[PBEsol] Ru3NiSi4 [Pm], (100)-plane biaxial strain: -2.4%: longest distance from Ru to its first shell of neighbours = 2.457 Å, strain normal to the (100) plane = 2.128 %
[PBE+D3(BJ)] Ru2Br3I3 [Amm2], (100)-plane biaxial strain: -1.2%: longest distance from Ru to its first shell of neighbours = 3.011 Å, strain normal to the (100) plane = 0.289 %
[PBE] NbRu3O8 [Cmmm], under uniaxial strain of -3% in the [100] direction: longest distance from Ru to its first shell of neighbours = 2.053 Å, mean transverse strain = 1.289 %
[PBEsol] Ru7Co [Amm2], under uniaxial strain of +1% in the [001] direction: longest distance from Ru to its first shell of neighbours = 2.724 Å, mean transverse strain = -0.244 %
[r2SCAN] RuIrO4 [Cmmm]: longest distance from Ru to its first shell of neighbours = 1.988 Å
[PBEsol] Ru3Ir [Imm2]: longest distance from Ru to its first shell of neighbours = 2.703 Å
[r2SCAN] Ru4PdNi3Si4 [Pm], under uniaxial strain of +1% in the [010] direction: longest distance from Ru to its first shell of neighbours = 2.926 Å, mean transverse strain = -0.349 %